PBE0 predicts that CsMn2AsPo (I4mm) has a band gap by PBE0 of 2.44 eV. PBE0 predicts that NiCoMnF6 (No. 163) has a band gap by PBE0 of 5.68 eV. PBE0 predicts that MnHfO3 (No. 161) has a band gap by PBE0 of 5.36 eV. PBE0 predicts that Rb2KLuBr6 (No. 14) has a band gap by PBE0 of 6.60 eV. PBE0 predicts that zinc blende CuCl (No. 216) has a band gap by PBE0 of 3.15 eV. Measurements on it find a band gap of 3.35 eV. PBE0 predicts that calcite-type AlBO3 has a band gap by PBE0 of 8.73 eV. PBE0 predicts that EuSiF6 (No. 166) has a band gap by PBE0 of 5.43 eV. PBE0 predicts that Ra3SiO5 (I4/mcm) has a band gap by PBE0 of 5.30 eV. PBE0 predicts that Na2Mn5Ge2O10 (No. 5) has a band gap by PBE0 of 2.62 eV. PBE0 gives CaMoF6 (No. 225) a band gap by PBE0 of 3.05 eV. PBE0 gives Co3O4 (I-4) a band gap by PBE0 of 3.05 eV. PBE0 predicts that CuMgGaO4 (Imma) has a band gap by PBE0 of 2.98 eV.